Computed values

Q: What does r²SCAN+rVV10 give for monoclinic KTlCdSe₂ (space group #12)?
A: The n-type DOS effective mass is 1.6 m0, the effective DOS N_c (T = 300 K) is 4.9e+19 cm^-3, the gap to the next-higher conduction band is 0.60 eV, the effective hole mass is 0.65 m0, the hole DOS mass m_dh is 1.1 m0 and the N_V (300 K) is 3e+19 cm^-3.

Q: What does r²SCAN+U give for CaTiSn(PO4)3 (space group R3c)?
A: The n-type DOS effective mass is 0.54 m0, the effective DOS N_c (T = 300 K) is 9.9e+18 cm^-3, the energy of the next same-spin conduction band above the lowest conduction band is 0.23 eV, the ΔE from CBM to opposite-spin CBM is 0.01 eV, the effective hole mass is 26 m0 and the hole DOS mass m_dh is 9.1 m0.